Calculated properties

At the HSE06 level, an Al atom occupying a Zn lattice site ($\mathrm{Al_{Zn}}$) in YInZnS$_3$ (space group Cmcm) (1/6 substitution) (remark: doubtful: it includes the strain energy of another functional's geometry) shows a substitution energy of 0.57 eV.